{"formula": "tetragonal rutile SnO₂", "case": "In-on-Sn substitution, charge +1, spin 1, about C2v symmetry, nucleus: Sn with 6 O at 2.00 to 2.17 Å, 2.17 Å from the atom with the most spin, mean of 2 alike", "xc": "PBEsol on HSE06 geometries", "remark": "not a gapped ground state in this method; the isotropic part lacks core polarization", "isotropic ¹¹⁹Sn hyperfine coupling a [MHz]": 74.6, "axial ¹¹⁹Sn hyperfine coupling b (A∥ = a + 2b) [MHz]": 1.53}